Simulation summary

amorphous indium gallium zinc oxide with an atomic ratio of In:Ga:Zn = 3:1:1, O atom (bonded to 4 In; 2.84 Å from the defect) at interstitial H (charge -1; as H on metal; nearest metals In at 2.0 Å, In at 2.0 Å, In at 2.8 Å, In at 2.9 Å and In at 3.0 Å)
functional: HSE06 on r2SCAN geometries
remark: such values missed their lab check; a learned potential made the glass; usually not the lowest form at this charge; includes a lasting rearrangement of the glass
¹⁷O QCC (C_Q): 2.44 MHz